{"formula": "an O vacancy near the interface of amorphous Al2O3 on monolayer WSe2", "case": "2.1 Å into the amorphous Al2O3 from interface 1, at a site bonded to 3 Al", "xc": "HSE06+D3(BJ)", "remark": "one site in one model", "total spin magnetic moment (q = +2) [μ_B]": 0.00, "shortest distance between Al atoms on opposite sides of the vacancy, charge state +2 [Å]": 3.09}
{"formula": "hexagonal carbon", "sg": "P6_3/mmc", "case": "brittle cleavage parallel to the (11-20) crystallographic plane, graphite-like structure, interplanar spacing of 1.23 Å at the cut", "xc": "r2SCAN+rVV10", "decohesion stress at 1.05 Å opening without atomic relaxation [GPa]": 82.2, "decohesion stress at 1.4 Å opening without atomic relaxation [GPa]": 30.5, "decohesion stress at 1.9 Å opening without atomic relaxation [GPa]": 4.34, "decohesion stress at 2.6 Å opening without atomic relaxation [GPa]": 1.49, "decohesion stress at 3.6 Å opening without atomic relaxation [GPa]": 0.62}
{"formula": "H2O2-mediated Ti–O bond scission in the TiO2 model cluster Ti(OH)2F-OTi(OH)3 in water without cleavage of the etchant's O–O bond", "case": "plus 3 explicit H2O, etchant conc. 1 M, route beginning with attachment of the incoming group to the metal", "xc": "LC-ωPBE-D3(BJ)/SMD//B3LYP-D4", "remark": "this method missed its lab check; includes the metal's uptake of water; the metal may hold too few waters; forms with a further bridge, which can be much lower, were left out", "relative Gibbs energy of the pre-reactive complex (25 °C, separated reactants as zero) [kJ/mol]": -3.4, "Gibbs free energy of the first transition state (Ti-O bond formation and H transfer) relative to the separated reactants at 25 °C [kJ/mol]": 11.6, "free energy of intermediate 1 (bond not yet cleaved, new ligand other than water bound to the metal) at 25 °C with respect to the separated reactants [kJ/mol]": -22.6, "G(TS2) − G(separated reactants) for H transfer at 25 °C [kJ/mol]": -22.1, "Gibbs free energy of the second intermediate (bond intact, new non-water ligand on the metal) relative to the separated reactants at 25 °C [kJ/mol]": -45.3, "G_rel of the 3rd TS (H transfer, T = 25 °C, zero at separated reactants) [kJ/mol]": -8.5}
{"formula": "SiH3N(CH3)2* → SiH2N(CH3)2* + H* on CoSi2(111), Si-terminated, 0.7 iPr-DAD nm⁻² precoverage", "case": "1.49 nm² cell, iPr-dad: 1,4-diisopropyl-1,4-diazabutadiene", "xc": "rev-vdW-DF2", "remark": "this method missed its lab check on clean surfaces' barriers; it may split as it lands; the saddle is mainly another motion than the bond's breaking", "transition-state energy relative to the adsorbed reactant [eV]": 0.53}
{"formula": "gaseous MoO", "case": "name: molybdenum monoxide", "xc": "binary-encounter-Bethe (BEB) theory on G0W0 levels//ωB97X-D3(BJ)", "remark": "not checked against measurements", "total EI cross section (50 eV) [Å²]": 7.50, "total EI cross section (70 eV) [Å²]": 7.77, "total EI cross section (100 eV) [Å²]": 7.54, "total EI cross section (200 eV) [Å²]": 6.06, "total EI cross section (500 eV) [Å²]": 3.63, "total EI cross section (1000 eV) [Å²]": 2.22}
{"formula": "migration of the complex of substitutional Ti and a vacancy on Ru sites along the Σ3 (112) symmetric tilt grain boundary about [1-10] in CsCl-structured RuAl", "xc": "r²SCAN", "remark": "not checked against measurements; the defect's lowest form includes an antisite, and might come apart; not relaxed in its magnetic state", "defect segregation energy, E_seg, from the RuAl bulk to the boundary (negative for attraction) [eV]": -0.95}
{"formula": "amorphous In-Ga-Zn oxide (In:Ga:Zn = 1:1:2)", "case": "O atom (bonded to 1 In, 1 Ga and 1 Zn; 3.61 Å from the defect) at an O vacancy (charge +2; the missing O was bonded to 4 Zn; nearest metals Zn at 1.9 Å, Zn at 2.2 Å, Zn at 2.4 Å, Zn at 2.7 Å and Zn at 2.9 Å)", "xc": "LAK on r2SCAN geometries", "remark": "such values missed their lab check; a learned potential made the glass", "¹⁷O quadrupolar coupling constant C_Q [MHz]": 5.47}
{"formula": "Si(CH2CH2CF3)(OH)2-OSiH3 + HF Si-O bond-cleavage step in water, on a cluster model of a low-κ film or silane monolayer", "case": "explicit solvation by 3 further H2O, 1 mol dm⁻³ etchant, by an associative mechanism", "xc": "r2SCAN-D4/SMD//B3LYP-D4", "remark": "this method missed its lab check; the change with temperature is unreliable", "log₁₀(k_TST/s⁻¹) per bond (80 °C, [etchant] = 1 M)": 2.8}
{"formula": "monoclinic HfO2", "sg": "P21/c", "case": "Sc on Hf's site next to interstitial Cu, net spin 0 μB at charge +2 and 1 μB at charge +1", "xc": "HSE", "(2+/+) thermodynamic transition level above the valence band edge [eV]": 0.88, "(2+/+) thermodynamic transition level below the conduction band edge [eV]": 4.84}
{"formula": "clean α-Al2O3(0001) surface", "case": "Si atom (in C2H6ClSi; bonded to 2 C and Cl, and to O of the surface) of reacted SiMe2Cl2 (split into C2H6ClSi (on O) and Cl (on Al)), coverage 0.73 × 10¹⁴ cm⁻²", "xc": "PBEsol ΔSCF on r2SCAN+rVV10 geometries", "remark": "its lab check passed, but had no case like this; other products may be lower", "Si 2p3/2 binding energy (referenced to the vacuum level of the adsorbate-free surface, calibrated to one measured line) [eV]": 106.77}
{"formula": "NbP", "sg": "I41md", "case": "free-standing 0.66 nm thick (112) film, 6 atomic layers, unlike faces with the top one Nb-terminated, with 3.4 F atoms/nm² adsorbed in an ordered layer on the top face", "xc": "RPBE on rescaled r2SCAN geometries", "remark": "functionals differ widely on its moments", "density of states at the Fermi energy per conductor atom [states/(eV atom)]": 0.759}
{"formula": "ordered Hf0.5Zr0.5O2", "sg": "Pc", "case": "substitutional Y impurity at the Zr site (YZr), polar orthorhombic phase, Hf and Zr in alternate (001) planes, charge +1, spin 1, about C1 symmetry, nucleus: Hf with 7 O at 2.05 to 2.22 Å, 3.69 Å from the atom with the most spin", "xc": "PBEsol on HSE06 geometries", "remark": "a lower, rearranged state exists; the isotropic part lacks core polarization", "¹⁷⁷Hf isotropic hyperfine parameter a_iso [MHz]": -8.68, "¹⁷⁷Hf anisotropic hyperfine parameter b (A∥ = a + 2b) [MHz]": 0.22}
{"formula": "hexagonal Ti2AlN", "sg": "P6_3/mmc", "case": "Li interstitial (Li_i)", "xc": "r²SCAN", "remark": "not checked against measurements", "heat of solution of Li from bulk lithium [eV]": 1.95}
{"formula": "amorphous multicomponent oxide with In, Ga and Zn cations in a mole ratio of 2:1:3", "case": "Zn atom (bonded to 4 O; 3.95 Å from the defect) at an O vacancy holding one H (charge +1; as H on metal; the missing O was bonded to 3 In and 1 Zn; nearest metals In at 2.0 Å, In at 2.1 Å, Zn at 2.5 Å, In at 2.6 Å and Zn at 3.2 Å)", "xc": "r²SCAN", "remark": "not checked against measurements; a learned potential made the glass; without the cell's charged background, about 0.2 eV higher per unit of positive charge; with the core hole its sign may differ", "initial-state Zn 1s core-level shift (CLS) from the mean Zn binding energy in the defect-free film [eV]": 0.17, "Zn 1s BE shift (initial state only, same atom, defective minus pristine) [eV]": 0.09}
{"formula": "aluminum nitride", "case": "Ti–Be complex (TiAl–BeAl), charge +1, spin 1/2, about Cs symmetry, nucleus: Ti with 4 N at 1.91 Å, part of the defect, 5.0 Å from the atom with the most spin", "xc": "HSE", "remark": "transition-metal guests' couplings missed their lab check", "isotropic hyperfine parameter a for ⁴⁷Ti [MHz]": -1.89, "A_dip(⁴⁷Ti) (A∥ = A_iso + 2A_dip) [MHz]": -0.14}
{"formula": "amorphous In-Zn oxide (In:Zn = 1:3)", "case": "Zn atom (bonded to 4 O; 3.00 Å from the defect) at an O vacancy with one H 3.4 Å away (charge -1; as H on metal; the missing O was bonded to 3 In and 1 Zn; the metals nearest to the vacant site are In at 1.7 Å, Zn at 2.0 Å, Zn at 2.2 Å, Zn at 2.7 Å and Zn at 3.0 Å)", "xc": "r²SCAN", "remark": "not checked against measurements; a learned potential made the glass; it may ionize in a larger cell; metals trap two of the electrons, and in HSE06 such forms are almost never as stable as charge +1; without the cell's charged background, about 0.2 eV higher per unit of positive charge; with the core hole its sign may differ", "initial-state Zn 1s core-level shift (CLS) from the mean Zn binding energy in the defect-free film [eV]": 0.25, "Zn 1s BE shift (initial state only, same atom, defective minus pristine) [eV]": 0.18}